Task: estimate the r2SCAN+rVV10 result for a freestanding HfO$_2$ membrane with (001) faces and 6 cation layers, derived from the polar oIII polymorph (Pca2_1) (polar along c, 1×2 in-plane supercell, 2 ion pairs adsorbed (OH⁻ on the positive side, H⁺ on the negative side), 1 substitutional magnesium on hafnium sites and 1 oxygen vacancy per 52 Å² supercell, dopants in the cation plane nearest the negative polar surface) (remark: not checked against measurements).
Answer: mean doping-induced bond-vector change in cation layer 1 from the positive polar face 0.01 Å, mean doping-induced bond-vector change in cation layer 2 from the positive polar face 0.01 Å, mean doping-induced bond-vector change in cation layer 3 from the positive polar face 0.02 Å, mean doping-induced bond-vector change in cation layer 4 from the positive polar face 0.06 Å, mean doping-induced bond-vector change in cation layer 5 from the positive polar face 0.21 Å and mean doping-induced bond-vector change in cation layer 6 from the positive polar face 0.53 Å

Q: What does r2SCAN+rVV10 give for a slab model of the monoclinic Hf$_{0.5}$Zr$_{0.5}$O$_2$ (001) surface (P21/c, free-standing, 6 cation layers) (Hf and Zr planes in alternation, 2×1 cell, bare slab, 2 Gd substituted for Hf and 1 O vacancy per 53 Å² cell, dopants in the surface cation layer of the pre-doping lower-vacuum-level face) (remark: not checked against measurements)?
A: The dopant-induced mean bond-vector change of cation layer 1 (layers counted from the face with the higher vacuum level prior to doping) is 0.02 Å, the dopant-induced mean bond-vector change of cation layer 2 (layers counted from the face with the higher vacuum level prior to doping) is 0.02 Å, the dopant-induced mean bond-vector change of cation layer 3 (layers counted from the face with the higher vacuum level prior to doping) is 0.03 Å, the dopant-induced mean bond-vector change of cation layer 4 (layers counted from the face with the higher vacuum level prior to doping) is 0.07 Å, the dopant-induced mean bond-vector change of cation layer 5 (layers counted from the face with the higher vacuum level prior to doping) is 0.18 Å and the dopant-induced mean bond-vector change of cation layer 6 (layers counted from the face with the higher vacuum level prior to doping) is 0.68 Å.

Task: estimate the r2SCAN+rVV10 result for a freestanding HfO$_2$ membrane with (010) faces and 6 cation layers, derived from the polar oIII polymorph (Pca2_1) (polar axis c, 2×1 cell, bare, doped with 1 Al for Hf and 1 interstitial H per 53 Å² cell, dopants in the middle layers) (remark: not checked against measurements).
Answer: dopant-induced mean bond-vector change of cation layer 1 (layers counted from the face with the higher vacuum level prior to doping) 0.26 Å, dopant-induced mean bond-vector change of cation layer 2 (layers counted from the face with the higher vacuum level prior to doping) 0.47 Å, dopant-induced mean bond-vector change of cation layer 3 (layers counted from the face with the higher vacuum level prior to doping) 0.38 Å, dopant-induced mean bond-vector change of cation layer 4 (layers counted from the face with the higher vacuum level prior to doping) 0.25 Å, dopant-induced mean bond-vector change of cation layer 5 (layers counted from the face with the higher vacuum level prior to doping) 0.09 Å and dopant-induced mean bond-vector change of cation layer 6 (layers counted from the face with the higher vacuum level prior to doping) 0.04 Å

Task: estimate the r2SCAN+rVV10 result for a free-standing Hf$_{0.5}$Zr$_{0.5}$O$_2$ slab (parent phase: antipolar orthorhombic Pbca, orientation: (001), cation layers: 6) (indices on the 10.0×5.2×5.1 Å cell, Hf/Zr in alternate planes, no passivation, 2 Y_Hf and 1 V_O per 53 Å² supercell, dopants in the top cation layer) (remark: not checked against measurements; includes a lasting rearrangement of the host).
Answer: mean Δ bond vector, doped vs undoped, in cation layer 1 from the dopant-side face 0.74 Å, mean Δ bond vector, doped vs undoped, in cation layer 2 from the dopant-side face 0.33 Å, mean Δ bond vector, doped vs undoped, in cation layer 3 from the dopant-side face 0.12 Å, mean Δ bond vector, doped vs undoped, in cation layer 4 from the dopant-side face 0.03 Å, mean Δ bond vector, doped vs undoped, in cation layer 5 from the dopant-side face 0.02 Å and mean Δ bond vector, doped vs undoped, in cation layer 6 from the dopant-side face 0.01 Å

Q: What does r2SCAN+rVV10 give for a slab model of the monoclinic HfO$_2$ (001) surface (P21/c, free-standing, 6 cation layers) (dopants in the second cation layer: 1 Ba for Hf and 1 O vacancy in a bare 2×1 cell of 53 Å²) (remark: not checked against measurements)?
A: The mean Δ bond vector, doped vs undoped, in cation layer 1 from the dopant-side face is 0.84 Å, the mean Δ bond vector, doped vs undoped, in cation layer 2 from the dopant-side face is 0.85 Å, the mean Δ bond vector, doped vs undoped, in cation layer 3 from the dopant-side face is 0.29 Å, the mean Δ bond vector, doped vs undoped, in cation layer 4 from the dopant-side face is 0.13 Å, the mean Δ bond vector, doped vs undoped, in cation layer 5 from the dopant-side face is 0.07 Å and the mean Δ bond vector, doped vs undoped, in cation layer 6 from the dopant-side face is 0.05 Å.

Q: What does r2SCAN+rVV10 give for a free-standing (101) film of 6 cation layers cut from tetragonal (P42/nmc) ZrO2 (indexed on a 3.6 × 3.6 × 5.2 Å cell, with 2 H2O taken up on each face, doped with 1 Ti for Zr per 45 Å² cell, dopants in the middle layers) (remark: not checked against measurements)?
A: The dopant-induced mean bond-vector change of cation layer 1 (counted from each surface and averaged over both faces) is 0.01 Å, the dopant-induced mean bond-vector change of cation layer 2 (counted from each surface and averaged over both faces) is 0.06 Å and the dopant-induced mean bond-vector change of cation layer 3 (counted from each surface and averaged over both faces) is 0.12 Å.